Computed values

| compound | case | functional | remark | ΔE, separated reactants → separated products [eV] |
|---|---|---|---|---|
| amorphous HfO2 film surface with an areal OH density of 6.7/nm² | reaction O-H* + Mo(NMe2)4 → O-Mo(NMe2)3* + HNMe2 (Mo(NMe2)4 = tetrakis(dimethylamido)molybdenum), lateral cell area: 1.19 nm² | r2SCAN+rVV10 | not checked against measurements; one patch of a glass that a learned potential made | -1.41 |